Computed values

Formula, Symmetry, System, Functional, Remark, Result
β-Ga2O3, -, Zr_Ga-S_O pair, HSE06 hybrid DFT, S_O–Zr_Ga(+5) may not be converged; the host may rearrange around S_O–Zr_Ga(+5); S_O(+4) may not be converged; the host may rearrange around S_O(+4), pair binding energy for (S_O-Zr_Ga)[5+] formed from S_O[4+] + Zr_Ga[+] (isolated defects minus complex) -1.49 eV
MgZn3Te4, I-42m, "(001) surface, ending in half a plane of Zn over 2 Te", r²SCAN+rVV10, -, γ_surf 0.52 J/m2
(0001) BaCo2P2O8 surface, "R-3, No. 148", half a layer of Ba termination above O, r²SCAN+U, -, site-projected magnetic moment of the outermost Co atoms 2.62 Bohr magnetons
(100) Al6NiCa surface, "P4/mmm, No. 123", 4 Al termination above CaNiAl2, r2SCAN meta-GGA, -, work function 4.47 eV
SnPtSe, "Pca21, No. 29", point defect I_Se, DD-RSH-CAM, further charges may be stable, (+/0) defect level above the top of the valence band 0.46 eV; (+/0) defect level below the bottom of the conduction band 0.00 eV
(100) MoW3 surface, "Fm-3m, No. 225", half a layer of WMo termination above 2 W, r2SCAN meta-GGA, -, direction-averaged surface stress (tensile positive) 3.6 N/m
(001) Mn2UGe2 surface, "I4/mmm, No. 139", half a layer of U termination above Ge, r2SCAN meta-GGA, -, direction-averaged surface stress (tensile positive) 0.1 N/m
(001) AlNa3S3 surface, "P21/c, No. 14", S termination above Na, r2SCAN meta-GGA, -, occupied surface-state energy relative to the VBM 0.20 eV; onset of empty surface states below the bulk CB edge 0.14 eV; direction-averaged surface stress (tensile positive) 0.1 N/m
(21-34) Ta3TiO6 surface, "R-3, No. 148", Ta3TiO6 termination above Ta3TiO6, r²SCAN+U, -, γ_surf 1.51 J/m2
BeMgO2, "Pna21, No. 33", point defect H_i, r²SCAN with HSE06 band edges, -, (+/-) defect level above the top of the valence band 4.59 eV; (+/-) defect level below the bottom of the conduction band 1.96 eV
Cu2HgGe0.133Sn0.867S4, "I-42m, No. 121", statistically disordered mixed crystal, HSE06 hybrid DFT, -, calculated bandgap energy 0.74 eV
(110) InPt4Gd surface, "F-43m, No. 216", half a layer of Pt termination above GdPt2In, r2SCAN meta-GGA, -, work function 4.24 eV
Dy0.75Gd0.25VO3, "Pnma, No. 62", statistically disordered mixed crystal, r²SCAN+U, -, atomic volume 11.3 Å³/atom
Mg2SeS, "R-3m, No. 166", "point defect Mg_i, in the growth regime where the defect forms most readily", r²SCAN with HSE06 band edges, further charges may be stable, E_form at the VBM (q = +2) -1.11 eV; E_form at the VBM (q = +1) 1.59 eV
Co5YSi3, "P63/m, No. 176", -, r2SCAN meta-GGA, -, saturation magnetic polarisation Js 0.15 T; degree of spin polarisation at the Fermi energy 4 %
chalcopyrite InCuS2, "I-42d, No. 122", point defect S_i, r²SCAN with HSE06 band edges, -, (2+/+) defect level above the top of the valence band 0.10 eV; (2+/+) defect level below the bottom of the conduction band 1.09 eV; (+/0) defect level above the top of the valence band 0.33 eV; (+/0) defect level below the bottom of the conduction band 0.86 eV
(10-11) Hf5Ga2N3 surface, "R-3m, No. 166", "Ga termination above Hf, Hf, N, N and Hf and, on the other side, Hf termination above N, Ga, Hf and Hf", r2SCAN meta-GGA, -, "mean surface excess energy per unit area 1.93 J/m2; average of the principal surface stresses (mean of both faces, tension positive) 2.3 N/m"
VSe5, "Cmcm, No. 63", -, r²SCAN+rVV10, -, shortest Se–Se bond length 2.29 Å; first-neighbor distance r(V–Se) 2.58 Å
(11-1) MgCu2SiTe3S surface, "Cm, No. 8", "half a layer of Mg termination above S, from the bulk band edges", r²SCAN+rVV10, -, electron affinity χ 4.31 eV
quartz (SiO2), "P3221, No. 154", point defect F_O, HSE06 hybrid DFT, shallow levels aren't counted, max. stable charge state 1 e; lower limit of the stable charge-state range -1 e
(110) AuPdAgF6 surface, "P42nm, No. 102", F termination above 2 F, r2SCAN meta-GGA, -, direction-averaged surface stress (tensile positive) 1.0 N/m
ZrHfO4, "Pc, No. 7", "Y_Zr-F_O pair, ordered alloy", HSE06 hybrid DFT, the host may rearrange around Y_Zr(+1), pair binding energy for Fermi level at the host's own trapped hole's level (isolated defects minus complex) 0.20 eV
(10-10) LiClO4·3H2O surface, "P63mc, No. 186", 2 O termination above ClOH2, r²SCAN+rVV10, -, γ_surf 0.24 J/m2
(10-1) SbTe2Se6 surface, "C2/m, No. 12", "Se termination above Se, Te, Se and Sb", r²SCAN+rVV10, -, Δz of surface Se (positive away from the slab center) -0.11 Å
Ruddlesden-Popper ZrBa2S4, -, point defect K_Ba, r²SCAN+rVV10 with HSE06 band edges, "The perfect crystal gains by a distortion that a defect or a carrier set off in another calculation, so it is probably unstable at 0 K, and these numbers are for the undistorted form", number of unpaired electrons per defect of charge 0 1; number of unpaired electrons per defect of charge -1 0.00
wurtzite AlN, P63mc, Hf on Al's site, HSE06 hybrid DFT, another spin is within 0.1 eV, defect magnetic moment μ in the q = -1 state 2 Bohr magnetons
monoclinic ZrO2, "P21/c, No. 14", point defect Ba_Zr, HSE06 hybrid DFT, the host may rearrange around Ba_Zr(+2); the host may rearrange around Ba_Zr(+1); a lower state of Ba_Zr(+1) may be missing; a lower state of Ba_Zr(+2) may be missing, (2+/+) defect level above the top of the valence band 0.34 eV; (2+/+) defect level below the bottom of the conduction band 4.87 eV
Co1.5Ni1.5V2O8, "Cmce, No. 64", statistically disordered mixed crystal, HSE06 hybrid DFT, -, calculated bandgap energy 3.38 eV
zinc-blende GaAs, F-43m, As on Ga's site next to As on Ga's site, r2SCAN meta-GGA, -, pair binding energy for (As_Ga-As_Ga)[3+] formed from As_Ga[+] + As_Ga[2+] (isolated defects minus complex) -0.39 eV; pair binding energy for (As_Ga-As_Ga)[2+] formed from As_Ga[+] + As_Ga[+] (isolated defects minus complex) -0.04 eV
Y2SrO4, "Cmcm, No. 63", point defect Mg_Y, HSE06 hybrid DFT, -, (+/0) defect level above the top of the valence band 0.80 eV; (+/0) defect level below the bottom of the conduction band 3.90 eV; (0/-) defect level above the top of the valence band 0.91 eV; (0/-) defect level below the bottom of the conduction band 3.79 eV
(100) CoY3O6 surface, "Cmc21, No. 36", "half a layer of O termination above Y, half a layer of O and YCoO2", r²SCAN+U, -, γ_surf 1.48 J/m2
Ho2NiSn6, Cmmm, "(110) surface, ending in Sn over Ho", r2SCAN meta-GGA, -, work function 4.11 eV